Crystal	Space group	Method	Result
AlCu$_3$	No. 123	r²SCAN	unscreened plasma energy of free electrons 8.44 eV; lowest plasmon 15.29 eV; plasmonic quality −ε1/ε2 at 633 nm 2.5; sunlight absorbed by an opaque piece 22 %; daylight through a 10 nm film 48 %; width of hyperbolic range 0.00 eV
Ni$_6$TaZr	No. 187	r²SCAN	unscreened plasma energy of free electrons 3.09 eV; least unscreened plasma energy over polarisations 2.60 eV; lowest plasmon 10.53 eV; sunlight absorbed by an opaque piece 41 %; daylight through a 10 nm film 11 %; width of hyperbolic range 0.08 eV
MgTaRu2	P4/mmm	r²SCAN	unscreened plasma energy of free electrons 5.31 eV; least unscreened plasma energy over polarisations 4.40 eV; lowest plasmon 14.35 eV; sunlight absorbed by an opaque piece 46 %; daylight through a 10 nm film 19 %; width of hyperbolic range 0.00 eV
Ca2Ir4Ge3Sb	P-4m2	r²SCAN	unscreened plasma energy of free electrons 3.68 eV; least unscreened plasma energy over polarisations 2.55 eV; lowest plasmon 18.29 eV; plasmonic quality −ε1/ε2 at 633 nm 0.42; sunlight absorbed by an opaque piece 43 %; daylight through a 10 nm film 31 %
HfZr2Ir3	Immm	r²SCAN	unscreened plasma energy of free electrons 3.81 eV; least unscreened plasma energy over polarisations 2.58 eV; lowest plasmon 15.15 eV; sunlight absorbed by an opaque piece 45 %; daylight through a 10 nm film 21 %; width of hyperbolic range 0.00 eV
Al$_3$NiSn$_2$Y$_3$	No. 189	r²SCAN	unscreened plasma energy of free electrons 3.37 eV; least unscreened plasma energy over polarisations 2.90 eV; lowest plasmon 14.32 eV; sunlight absorbed by an opaque piece 49 %; daylight through a 10 nm film 24 %; width of hyperbolic range 0.00 eV
YbFe2P2	I4/mmm	r²SCAN	unscreened plasma energy of free electrons 3.05 eV; least unscreened plasma energy over polarisations 2.96 eV; lowest plasmon 20.89 eV; sunlight absorbed by an opaque piece 50 %; daylight through a 10 nm film 30 %; width of hyperbolic range 0.00 eV
GeRh$_2$Sb	No. 11	r²SCAN	unscreened plasma energy of free electrons 3.64 eV; least unscreened plasma energy over polarisations 2.50 eV; lowest plasmon 19.62 eV; sunlight absorbed by an opaque piece 49 %; daylight through a 10 nm film 22 %; width of hyperbolic range 0.00 eV
ErNi3Al9	R32, #155	r²SCAN	unscreened plasma energy of free electrons 3.43 eV; least unscreened plasma energy over polarisations 3.22 eV; lowest plasmon 16.37 eV; sunlight absorbed by an opaque piece 48 %; daylight through a 10 nm film 18 %; width of hyperbolic range 0.00 eV
YZnGa2Al	I-4m2	r²SCAN	unscreened plasma energy of free electrons 4.41 eV; least unscreened plasma energy over polarisations 4.18 eV; lowest plasmon 14.25 eV; sunlight absorbed by an opaque piece 40 %; daylight through a 10 nm film 18 %; width of hyperbolic range 0.00 eV
WAl5	P6322	r²SCAN	unscreened plasma energy of free electrons 4.04 eV; least unscreened plasma energy over polarisations 3.70 eV; lowest plasmon 18.49 eV; sunlight absorbed by an opaque piece 45 %; daylight through a 10 nm film 13 %; width of hyperbolic range 0.00 eV
Ca$_2$LiSi$_3$	No. 58	r²SCAN	unscreened plasma energy of free electrons 2.53 eV; least unscreened plasma energy over polarisations 0.61 eV; lowest plasmon 14.04 eV; sunlight absorbed by an opaque piece 60 %; daylight through a 10 nm film 32 %; width of hyperbolic range 0.69 eV